Ir3 Sr2 (space group Cmce)
functional: DFT-r2SCAN
plasma frequency: 3.76 eV
r.m.s. Fermi speed: 4.79 ×10⁵ m/s
ρ·λ: 18.2 ×10⁻¹⁶ Ω m²
ω_p,min: 0.74 eV
highest plasma frequency ω_p in any direction: 5.06 eV
resistivity–mean free path product along the best axis: 10.2 ×10⁻¹⁶ Ω m²

Ga8 La2 Pd1 (space group P4/mmm)
functional: DFT-r2SCAN
plasma frequency: 4.58 eV
r.m.s. Fermi speed: 6.44 ×10⁵ m/s
ρ·λ: 16.4 ×10⁻¹⁶ Ω m²
ω_p,min: 3.16 eV
highest plasma frequency ω_p in any direction: 5.15 eV
resistivity–mean free path product along the best axis: 13.2 ×10⁻¹⁶ Ω m²

MgRuGa2 (space group Cmcm)
functional: DFT-r2SCAN
plasma frequency: 3.81 eV
r.m.s. Fermi speed: 5.68 ×10⁵ m/s
ρ·λ: 20.7 ×10⁻¹⁶ Ω m²
ω_p,min: 2.46 eV
highest plasma frequency ω_p in any direction: 5.46 eV
resistivity–mean free path product along the best axis: 10.7 ×10⁻¹⁶ Ω m²

Mg1 Pt2 Zn2 (space group P4/mbm)
functional: DFT-r2SCAN
plasma frequency: 5.84 eV
r.m.s. Fermi speed: 9.60 ×10⁵ m/s
ρ·λ: 14.5 ×10⁻¹⁶ Ω m²
ω_p,min: 5.08 eV
highest plasma frequency ω_p in any direction: 6.19 eV
resistivity–mean free path product along the best axis: 13.3 ×10⁻¹⁶ Ω m²